Computed values

Ag13 Sb2 (space group P1̄) by r2SCAN meta-GGA → density of states at the Fermi level 0.27 per eV per atom
Sr6AgAu2N (space group P21/c) by r2SCAN meta-GGA → density of states at the Fermi level 0.53 per eV per atom
ordered Ta₀.₈Nb₀.₂Mn (space group P4/mmm) by r2SCAN meta-GGA → density of states at the Fermi level 0.23 per eV per atom
Mg3Al4Ge2 (space group P-62m) by r2SCAN meta-GGA → density of states at the Fermi level 0.33 per eV per atom